At the B2GP-PLYP-D3(BJ)//ωB97X-D3(BJ) level, cleavage of the GeH2Cl–F bond in gas-phase GeH2FCl (remark: not checked against measurements) shows a D_0 of 5.38 eV.

According to ωB97M-V//ωB97X-D3(BJ), the gas-phase dissociation i-C3F7I → CF3CFICF2 + F (parent molecule: heptafluoro-2-iodopropane) (remark: not checked against measurements) has a D_0 of 5.20 eV.

At the ωB97M-V//ωB97X-D3(BJ) level, the gas-phase dissociation PH2(NCO) → PH2 + NCO (remark: not checked against measurements) shows a D_0 of 3.59 eV.

At the ωB97M-V//ωB97X-D3(BJ) level, the gas-phase dissociation RuCpMe(CO)2 → RuMe(CO)2 + Cp (remark: not checked against measurements) shows a D_0 of 4.19 eV.

At the B2GP-PLYP-D3(BJ)//ωB97X-D3(BJ) level, the gas-phase dissociation HfF4(NHMe2) → HfF4 + HNMe2 (remark: not checked against measurements) shows a D_0 of 1.28 eV.

At the CCSD(T)//ωB97X-D3(BJ) level, the gas-phase dissociation AlMe2(iPr) → AlMe(iPr) + CH3 (remark: not checked against measurements) shows a D_0 of 3.52 eV.

At the ωB97M-V//ωB97X-D3(BJ) level, the gas-phase dissociation SnF4(PMe3) → SnF4 + PMe3 (remark: not checked against measurements) shows a D_0 of 1.38 eV.

According to ωB97M-V//ωB97X-D3(BJ), the gas-phase dissociation n-C3F7I → C2F5 + CF2I (parent molecule: heptafluoro-1-iodopropane) (remark: not checked against measurements) has a D_0 of 3.74 eV.

According to r2SCAN-D4//ωB97X-D3(BJ), cleavage of the Ge(CF3)–H bond in gas-phase GeH(CF3) (remark: not checked against measurements) has a D_0 of 2.86 eV.

At the PBE0-D3(BJ)//ωB97X-D3(BJ) level, the gas-phase dissociation SiCl2(NCO) → SiCl2 + NCO (remark: not checked against measurements) shows a D_0 of 3.30 eV.

According to ωB97M-V//ωB97X-D3(BJ), the gas-phase dissociation HfF4(NMe3) → HfF4 + NMe3 (remark: not checked against measurements) has a D_0 of 1.25 eV.

According to CCSD(T)//ωB97X-D3(BJ), the gas-phase dissociation ZnI → Zn + I (remark: not checked against measurements) has a D_0 of 1.01 eV.

According to PBE0-D3(BJ)//ωB97X-D3(BJ), cleavage of the TaCl4–F bond in gas-phase TaFCl4 (remark: not checked against measurements) has a D_0 of 5.24 eV.

At the r2SCAN-D4//ωB97X-D3(BJ) level, cleavage of the FeCl(CO)2–Cl bond in gas-phase FeCl2(CO)2 (remark: not checked against measurements; a ground state's spin is unsure) shows a D_0 of 3.10 eV.

At the r2SCAN-D4//ωB97X-D3(BJ) level, the gas-phase dissociation SbMe2(iPr) → SbMe(iPr) + CH3 (remark: not checked against measurements) shows a D_0 of 2.31 eV.

At the ωB97M-V//ωB97X-D3(BJ) level, cleavage of the InCl(AsH3)–Cl bond in gas-phase InCl2(AsH3) (remark: not checked against measurements) shows a D_0 of 2.08 eV.